Simulation summary

We ran r2SCAN ΔSCF on r2SCAN+rVV10 geometries on an F atom (in F5W; bonded to W, and to Ru of the surface; F-W 2.04 Å, F-surface Ru 2.27 Å; one of 2 alike) of the adsorbed product of the step WF6 → WF5* + F* on pristine Ru(0001) (coverage 0.99 per nm²) (remark: its lab check passed, but had no case like this; the product may have lower forms) and found that its F 1s core-level binding energy relative to E_F (calibrated against one experimental peak) is 683.62 eV.
We ran HSE06 ΔSCF on r2SCAN+rVV10 geometries on a surface F atom (bonded to 2 Hf; 0.9 Å below the surface's top heavy atom; one of 9 alike) of surface-fluorinated (-111)-oriented monoclinic HfO2 (fluorine areal density 18.3 nm⁻²) (remark: its lab check passed, but had no case like this; the surface is metastable, as it has a lower form) and found that its F 1s CEBE (vs. vacuum, calibrated to one measured line) is 692.22 eV.
When an F atom (bonded to Mo; F-Mo 1.87 Å) of intact adsorbed MoF6 on clean (110) surface of NiAl (coverage 1.08 per nm²) is calculated with RPBE ΔSCF on r2SCAN+rVV10 geometries (remark: its lab check passed, but had no case like this; partly dissociated, with a bond stretched by over 18%), the F 1s core-level binding energy relative to E_F (calibrated against one experimental peak) is 683.25 eV.
When an F atom (in CHF2; bonded to C; one of 2 alike) of reacted CF2 (turned into CHF2 (with H from the slab, on Si)) on Si(110):H with a single H on every topmost Si atom (coverage 0.80 per nm²) is calculated with PBEsol ΔSCF on r2SCAN+rVV10 geometries (remark: other products may be lower), the F 1s core-electron binding energy (CEBE) from the adsorbate-free substrate's vacuum level on a scale anchored to one measured line is 691.16 eV.